Computed values

| Compound | Symmetry | System | Functional | Remark | Total spin magnetic moment of the cell [μB] | Highest spin magnetic moment among all atomic sites [μB] |
|---|---|---|---|---|---|---|
| ordered In0.5Ga0.5Se | R3m | Pb_In, site fraction 1/7 | PBE+D3(BJ) | doubtful | 0.478 | 0.083 |
| Sr2ZrTiO6 | I4/m | neutral Zr-on-Sr antisite, 40-atom cell | DFT-PBEsol | doubtful: the moment doesn't fit the electron count, so bands are partly filled on this k-mesh | 1.259 | 0.242 |
| Bi2O2Se | I4/mmm | P_O, site fraction 1/10 | DFT-PBEsol | doubtful | 0.361 | 0.068 |
| In2GaP2As | P3m1 | Hg substituting for In (site 4 of 4), 1 in 12 | PBE+D3(BJ) | doubtful | 0.000 | 0.000 |
| HfZr2TiO8 | C222 | substitutional vanadium on the Zr site, doped with 25% vanadium | r2SCAN+rVV10 | - | 1 | 0.751 |
| Al4GeO8 | C2/m | Mg_Al (6-fold site), site fraction 1/8 | DFT-PBEsol | - | 0.999 | 0.191 |
| wurtzite InAs | P63mc | O substituting for As, under -2% of biaxial strain in the (0001) plane, 1 in 18 | DFT-PBEsol | doubtful | 0.497 | 0.030 |
| LaYTa2O8 | C2 | neutral Ta vacancy (site 2 of 2), 24-atom cell | DFT-PBEsol | - | 1 | 0.340 |